Simulation summary

According to r2SCAN, a nitrogen interstitial in HfNTa [P4/nmm] has a N binding energy (one added atom) of 2.05 eV, a ΔV_rel(N_i) of 3.7 Å3 and a change in total magnetization of the cell upon insertion of one N atom of 0.00 μB.
At the r2SCAN+rVV10 level, the nitrogen interstitial in BeHg3Te4 [P-43m] shows a N binding energy (one added atom) of -2.45 eV, a ΔV_rel(N_i) of 11.8 Å3 and a change in total magnetization of the cell upon insertion of one N atom of 1 μB.
According to r2SCAN, the nitrogen interstitial in P3Ti5 [Pnma] has a N binding energy (one added atom) of 0.78 eV, a ΔV_rel(N_i) of 11.7 Å3 and a change in total magnetization of the cell upon insertion of one N atom of 0.00 μB.
At the r2SCAN level, a nitrogen interstitial in GeHf2N [P63/mmc] shows a N binding energy (one added atom) of 0.78 eV, a ΔV_rel(N_i) of 6.0 Å3 and a change in total magnetization of the cell upon insertion of one N atom of 0.00 μB.